{"formula": "Mg4Mn5As6O24", "sg": "#14", "xc": "r2SCAN+U", "computed energy band gap [eV]": 2.65}
{"formula": "CdMnCr4Se8", "sg": "F-43m", "xc": "DFT-r2SCAN", "density ρ [g/cm3]": 5.40, "formation energy ΔEcp relative to the most competing phases [meV atom⁻¹]": 2, "crystal binding energy relative to isolated atoms [eV atom⁻¹]": 3.62}
{"formula": "Th3BiSe4Br", "sg": "#6", "xc": "HSEsol", "average volume per atom [Å^3/atom]": 25.9}
{"formula": "Al7Ag2Ca9", "sg": "#47", "xc": "DFT-r2SCAN", "E_form [eV atom⁻¹]": -0.18}
{"formula": "CoF4", "sg": "#109", "xc": "r2SCAN+U", "transport spin polarization for the optimal current direction [%]": 0.0, "maximum altermagnetic spin splitting [eV]": 0.00, "mean altermagnetic spin-splitting energy ⟨ΔE⟩ [eV]": 0.000, "energy of the lowest non-altermagnetic order relative to the lowest altermagnetic order [meV per magnetic atom]": -1.7}
{"formula": "BiNBr3", "sg": "#22", "xc": "DFT-r2SCAN", "E_form [eV atom⁻¹]": -0.66}
{"formula": "Co3Ni2Pt", "sg": "P-62m", "case": "double counting: fixed, kelvin: 600", "xc": "PBEsol+DMFT at 600 K with a fixed double counting", "relative DMFT spectral weight of the magnetic ions at the poorer gap edge (taken as 0 for no gap or a gap set by a wide band) [%]": 0.0}
{"formula": "Au3Mn4Ti2", "sg": "#129", "xc": "DFT-r2SCAN", "average volume per atom [Å^3/atom]": 16.0}